Simulation summary

- Mg3Pb3S4Se2 [Cm, no. 8]: WC hole mass (harmonic mean over directions) 0.495 m_e
- L10 TiGa [P4/mmm], -2.4% uniaxial strain along [001]: r2SCAN meta-GGA volume 15.4 Å³/atom
- pseudocubic CdIn2Se4: r2SCAN meta-GGA lattice constant a 5.836 Å, lattice constant c 6.031 Å, density 5.319 g/cm³, mean distance to the nearest neighbour 2.619 Å, shortest distance from Cd to its first shell of neighbours 2.661 Å, longest distance from Cd to its first shell of neighbours 2.661 Å; vs measured: a = 5.823 Å (298 K, a = c), density = 5.54 g/cm³ (direct experimental density, not x-ray)
- alpha-quartz GeO2 [P3121, no. 152]: HSE06@PBE computed band gap 5.04 eV; vs measured: band gap = 6.6 eV (hexagonal, quartz type)
- ordered Zr0.25Ti0.75O2 [C222, no. 21]: r2SCANh computed smallest direct gap 3.460 eV
- TiWAl2 [Pmmm, no. 47]: DFT (PBEsol) density of states within about 0.2 eV of the Fermi level 0.519 states/eV per atom, mean Fermi velocity 4.113 10⁵ m/s
- TiVP2S6, 2D sheet, biaxial strain ε∥ = +1.6%: DFT-LDA net moment 0.10 μB/atom
- B4N3P [Imm2, no. 44]: GFN1-xTB (tight binding) (remark: without LO-TO splitting) top optical phonon 1497 cm-1
- RuPt2Ni3Si6 [P4mm, no. 99]: optB88-vdW net moment 0.04 μB/atom
- ordered CsCl0.5Br0.5 [P4/mmm, no. 123]: r2SCAN meta-GGA lowest optical phonon at the zone centre (negative if imaginary) 42.24 cm⁻¹
- PtCu5 [Pmmm]: DFT (PBE) density 11.18 g/cm³, mean distance to the nearest neighbour 2.560 Å, lattice constant a 2.686 Å, lattice constant b 3.600 Å, lattice constant c 7.879 Å, mean distance from the Cu site to its 12 nearest neighbours 2.613 Å
- Ba2ZrTiO6 [P4/mmm, no. 123], (110) in-plane biaxial strain of -3%: PBE0 computed smallest direct gap 4.556 eV
- Ga6PAs5 [Cm, no. 8]: r2SCAN meta-GGA computed band gap 1.16 eV
- zinc blende AlSb, (110) in-plane biaxial strain of +3%: PET-MAD-S 1.6 (machine-learned potential) energy relative to the unstrained cell 16.73 meV/atom, mean in-plane stress, positive in tension 2.994 GPa
- LaYAl2O6 [I-42m, no. 121], -3.6% [100] uniaxial strain: HSE06@PBE computed smallest direct gap 5.181 eV
- Rb2AuCuO2 [C2/m, no. 12]: r2SCAN meta-GGA energy of formation -0.98 eV/atom
- BaAl2ZrO6 [P21/m, no. 11]: DFT (PBEsol) mean electron mass 0.66 m_e
- Ge3N4 [P31c, no. 159]: PET-OMat-S (machine-learned potential) lowest optical phonon at the zone centre (negative if imaginary) 108.8 cm⁻¹
- ZnCl2, 2D sheet, using the NiCl2 cell parameters: HSEsol computed smallest direct gap 6.277 eV
- Ag6BiSbSe6 [R3, no. 146]: DFT (PBE) volume 25.8 Å³/atom
- Li4MoFe3P4 [Amm2, no. 38], (100) in-plane biaxial strain of -3%: DFT (PBE) density of states within about 0.4 eV of the Fermi level 0.501 states/eV per atom, spin polarisation near the Fermi level -30.67 %, largest spin moment on one atom 1.350 μB, mean in-plane stress, positive in tension -4.710 GPa
- Li6CSe [P-6m2, no. 187]: PET-OMat-S (machine-learned potential) volume 13.4 Å³/atom
- LuSbP [C2]: rSCAN density of states within about 0.4 eV of the Fermi level 0.210 states/eV per atom
- BaSrFeBiO6 [F-43m, no. 216], +3.6% biaxial strain in (001), no Poisson relaxation: DFT-LDA (remark: not the ground state) net moment 0.30 μB/atom
- Cd2YNbO6 [Cc, no. 9]: MACE-MPA-0 (machine-learned potential) volume 15.4 Å³/atom
- NbMo2S3Se3 [P3m1]: LAK density of states within about 0.2 eV of the Fermi level 0.269 states/eV per atom
- Cd2HgTe3 [C2221, no. 20]: MACE-MPA-0 (machine-learned potential) energy relative to the I-4m2 order -0.280 meV/atom
- Hf2ZrCAs [R3m, no. 160]: TPSS energy of formation -0.72 eV/atom
- BaS2 [I4/mmm, no. 139]: r2SCAN meta-GGA mean electron mass 0.51 m_e
- Zn2STe [P3m1], +2.25% shear strain between [1-100] and [11-20]: HSE06 hybrid DFT computed band gap 1.24 eV; vs measured: unstrained ZnS0.5Te0.5 (alloy): band gap = 2.36 eV
- Ba6Ru2CoO12 [Cm, no. 8]: PBE+U lattice constant a 17.26 Å, lattice constant b 5.764 Å, lattice constant c 7.245 Å, β of the conventional cell 113.4 °
- B2NAs [C2/m, no. 12], (001) in-plane biaxial strain of -1%: GFN1-xTB (tight binding) volume 10.0 Å³/atom